SnPtSe4, freestanding sheet, biaxial strain ε∥ = +1.5% by PBE -> mean distance to the closest neighbouring atom 2.582 Å, out-of-plane distance between the outermost atoms 2.971 Å, min. Se–1NN distance 2.546 Å, longest Se bond length in the first coordination shell 2.753 Å
Pb2HfRuO6 (space group P4/mmm), at 9 GPa by AM05 -> total magnetic moment per atom 0.13 μB per atom
AuAgIn (space group No. 194) by PBEsol -> D(E) averaged from about 0.2 eV below to about 0.2 eV above EF 0.225 states/eV per atom
orthorhombic bismuth chromite by PBE+U -> heat of formation -1.99 eV per atom
Ge2Bi2Te5 (space group Cm) by PBEsol (remark: doubtful: the gap is so narrow that the bands may be inverted) -> mh* (harmonic average over directions) 0.137 m_0
Pt5S7Se3 (space group No. 156), ordered P3m1 structure with 30% unlike-atom pairs by r2SCAN+rVV10 (remark: doubtful: it includes the strain energy of another functional's geometry) -> E_rel (reference: P3m1 ordering, 20% unlike pairs) -0.169 meV per atom
Cd2Hg2ZnTe5 (space group Imm2) by PET-OMat-S (machine-learned potential) -> incompressibility 35 GPa
Se2MoO9 (space group No. 164) by PET-OMat-S (machine-learned potential) -> average volume per atom 12.6 A^3/atom
Ta2F (space group No. 69) by RPBE (remark: doubtful: it includes the strain energy of another functional's geometry) -> heat of formation -0.71 eV per atom
K2CuGaCl6 (space group No. 225), at p = 3 GPa by PBEsol -> unit-cell parameter a 9.480 Å, ρ 3.306 g/cc, mean distance to the closest neighbouring atom 2.558 Å, mean bond length between the Cl site and its 2 nearest neighbours 2.370 Å
MnFe3 (space group R-3m) by PET-OMat-S (machine-learned potential) -> lowest ω_opt(Γ) (< 0 if imaginary) 152.6 cm-1
rock-salt indium nitride (space group No. 225), at p = 3 GPa by PBE -> polycrystalline shear modulus in the Voigt-Reuss-Hill approximation 100.9 GPa, Young's modulus E in the Hill approximation 253.5 GPa, ΔH relative to the wurtzite (B4) phase 161.1 meV per atom